CCO adsorbed on the Co(0001) surface by rev-vdW-DF2 -> shortest bond from adsorbate C to surface Co 1.93 Å, C-C bond length within the adsorbate 1.32 Å, C-O bond length within the adsorbate 1.17 Å